| compound | symmetry | case | theory | remark | result |
|---|---|---|---|---|---|
| HfNbCr4 | F-43m | +3% biaxial strain in the (110) plane, other dimensions held | DFT (r2SCAN) | - | frequency of the lowest Γ-point optical mode (negative values denote imaginary frequencies) 158.1 cm-1 |
| MgO3V | Cmcm, orthorhombic | -3% uniaxial strain along [001], other dimensions held | DFT (PBEsol) | - | frequency of the lowest Γ-point optical mode (negative values denote imaginary frequencies) 77.48 cm-1 |
| Mg6RhAg | I4/mmm | - | PET-OMat-S (machine-learned potential) | - | frequency of the lowest Γ-point optical mode (negative values denote imaginary frequencies) 73.22 cm-1 |
| CdF6Si | R-3, rhombohedral | -2% biaxial strain in the (10-10) plane | hybrid DFT (HSE06) | - | frequency of the lowest Γ-point optical mode (negative values denote imaginary frequencies) 95.78 cm-1 |
| KLiO4S | F-43m, cubic | - | DFT (PBEsol) | - | frequency of the lowest Γ-point optical mode (negative values denote imaginary frequencies) -117.3 cm-1 |
| Ag3PdNi | P2/m | - | MACE-MPA-0 (machine-learned potential) | - | frequency of the lowest Γ-point optical mode (negative values denote imaginary frequencies) -56.24 cm-1 |
| Hf2Sb3Sn | P-4m2, tetragonal | - | PET-OMat-S (machine-learned potential) | - | frequency of the lowest Γ-point optical mode (negative values denote imaginary frequencies) 65.92 cm-1 |
| O6Sc2SnZn | R3, rhombohedral | - | DFT (PBEsol) | - | frequency of the lowest Γ-point optical mode (negative values denote imaginary frequencies) 113.0 cm-1; ε∞ (isotropic average) 4.731; n_avg (long-wavelength limit, mean over directions) 2.175; birefringence (ne − no) -0.058 |
| CaSbSr | I4/mmm, tetragonal | at 2 GPa | vdW-DF-C09 | - | frequency of the lowest Γ-point optical mode (negative values denote imaginary frequencies) 63.65 cm-1 |
| CdI4Li2 | P-42m, tetragonal | -1.2% biaxial strain in the (001) plane | DFT (PBEsol) | - | frequency of the lowest Γ-point optical mode (negative values denote imaginary frequencies) 39.20 cm-1; ε∞ (isotropic average) 3.941; n_avg (long-wavelength limit, mean over directions) 1.985; birefringence (ne − no) -0.004 |
| MgTlAsCl6 | P312 | - | PET-OMat-S (machine-learned potential) | - | frequency of the lowest Γ-point optical mode (negative values denote imaginary frequencies) 33.45 cm-1 |
| Au3KNa2PSb | R3m, rhombohedral | - | SOGGA | - | frequency of the lowest Γ-point optical mode (negative values denote imaginary frequencies) 44.39 cm-1 |
| BrCsF6 | R-3m, rhombohedral | +1.5% biaxial strain in the (11-20) plane | PET-OMat-S+D3(BJ) (machine-learned potential) | - | frequency of the lowest Γ-point optical mode (negative values denote imaginary frequencies) 27.96 cm-1 |
| VTe2 | R3m | on the lattice of TaTe2 | r2SCAN+rVV10 | - | frequency of the lowest Γ-point optical mode (negative values denote imaginary frequencies) 88.57 cm-1 |
| CInTiW | P63mc, hexagonal | - | DFT (PBEsol) | - | frequency of the lowest Γ-point optical mode (negative values denote imaginary frequencies) 61.59 cm-1; basal-plane ρe-ph at 300 K 19.70 μΩ-cm; c-axis ρe-ph at 300 K 34.58 μΩ-cm; dimensionless electron–phonon coupling λel-ph 0.296; mean free path of electrons at 300 K 7.284 nm |
| Ti6HfAl | P-6m2 | - | PET-OMat-S (machine-learned potential) | - | frequency of the lowest Γ-point optical mode (negative values denote imaginary frequencies) 57.36 cm-1 |
| AuCaNi | Imma, orthorhombic | - | DFT (PBEsol) | - | frequency of the lowest Γ-point optical mode (negative values denote imaginary frequencies) 66.85 cm-1; dimensionless electron–phonon coupling λel-ph 0.128; mean free path of electrons at 300 K 15.09 nm |
| ZnCAs2 | R-3m | - | PET-MAD-S 1.6 (machine-learned potential) | - | frequency of the lowest Γ-point optical mode (negative values denote imaginary frequencies) 68.71 cm-1 |
| Be2PN3 | Cmc21 | +1.5% uniaxial strain along [001] | DFT (PBEsol) | - | frequency of the lowest Γ-point optical mode (negative values denote imaginary frequencies) 313.5 cm-1; ε∞ (isotropic average) 4.698; n_avg (long-wavelength limit, mean over directions) 2.167 |
| Hg3S5Se3Zn5 | P3m1, trigonal | -1.2% biaxial strain in the (0001) plane | DFT (PBEsol) | - | frequency of the lowest Γ-point optical mode (negative values denote imaginary frequencies) 12.10 cm-1 |
| GeSn | P-3m1, trigonal | at 4 GPa | vdW-DF3-opt1 | - | frequency of the lowest Γ-point optical mode (negative values denote imaginary frequencies) 23.64 cm-1 |
| NaO3 | P21 | -1% uniaxial strain along [001] | DFT (PBEsol) | - | frequency of the lowest Γ-point optical mode (negative values denote imaginary frequencies) 64.02 cm-1 |
| Al2Ca2Se5 | P-3m1, trigonal | +1.5% biaxial strain in the (0001) plane | DFT-LDA | - | frequency of the lowest Γ-point optical mode (negative values denote imaginary frequencies) 36.99 cm-1 |
| SbTiZn2 | P4/mmm, tetragonal | - | DFT (PBEsol) | - | frequency of the lowest Γ-point optical mode (negative values denote imaginary frequencies) 96.05 cm-1 |
| C2GaSiV4 | P-6m2, hexagonal | - | hybrid DFT (HSE06) | - | frequency of the lowest Γ-point optical mode (negative values denote imaginary frequencies) 118.3 cm-1 |
| CsIrSe2 | R-3m, rhombohedral | - | DFT (r2SCAN) | - | frequency of the lowest Γ-point optical mode (negative values denote imaginary frequencies) 57.19 cm-1; ε∞ (isotropic average) 9.219; n_avg (long-wavelength limit, mean over directions) 3.036 |
| AlBGa2N3Sb | Pm, monoclinic | on the lattice of Ga2BAlN3As | SevenNet-l3i5 (machine-learned potential) | - | frequency of the lowest Γ-point optical mode (negative values denote imaginary frequencies) 73.20 cm-1 |
| O2PbV | R-3m, rhombohedral | +2% uniaxial strain along [11-20], other dimensions held | DFT (PBEsol) | - | frequency of the lowest Γ-point optical mode (negative values denote imaginary frequencies) 36.06 cm-1 |
| IrMoPtW | Pmmm, orthorhombic | - | PET-OMat-S (machine-learned potential) | - | frequency of the lowest Γ-point optical mode (negative values denote imaginary frequencies) 82.52 cm-1 |
| Ni2W | Immm, orthorhombic | +1% biaxial strain in the (001) plane | DFT (r2SCAN) | - | frequency of the lowest Γ-point optical mode (negative values denote imaginary frequencies) 134.1 cm-1 |
| 1T-Se2V | P-3m1, trigonal | -0.8% biaxial strain in the (0001) plane | DFT-LDA | doubtful | frequency of the lowest Γ-point optical mode (negative values denote imaginary frequencies) 154.0 cm-1 |
| Cl5CrLi2O | Cm, monoclinic | - | hybrid DFT (HSE06) | - | frequency of the lowest Γ-point optical mode (negative values denote imaginary frequencies) 40.28 cm-1 |